Q: What does RPBE//rev-vdW-DF2 give for the reaction Ru(PhEt)(chd)* → Ru(PhEt)* + chd* on Ru(0001) precovered with 5.0 H per nm² (1.59 nm² cell, PhEt: ethylbenzene, chd: 1,3-cyclohexadiene) (remark: the search may have missed a lower arrangement of the layer; no saddle, and the path may rise further)?
A: The energy of the highest point on the proposed path relative to the gas-phase reactant is 4.11 eV.